Computed values

r2SCAN + Landauer transport run on Si at the Σ9 (114)[1-10] symmetric tilt grain boundary in bcc W, substituting for W, 2.35 solute atoms per nm² (remark: this method missed its lab check on pure metals' clean boundaries; may not be converged; the boundary changed form in its last relaxation) finished: solute contribution to the specific grain boundary resistance = 0.1 fΩ m², areal resistance = 1.42 fΩ m², ⟨R⟩, average electron reflection probability = 55.3 %, areal Landauer conductance = 0.3892 ×10¹⁵ S/m²
PBEsol+SOC + Landauer transport run on Zn at the Σ3(111)[1-10] symmetric tilt CTB of fcc Ir, substitutional (Ir replaced), solute loading 1.3 atoms per nm² (remark: the same calculation in r2SCAN missed its lab check on pure metals' clean boundaries; may not be converged) finished: solute contribution to the specific grain boundary resistance = 0.105 fΩ m², areal resistance = 0.243 fΩ m², ⟨R⟩, average electron reflection probability = 30.6 %, areal Landauer conductance = 1.259 ×10¹⁵ S/m²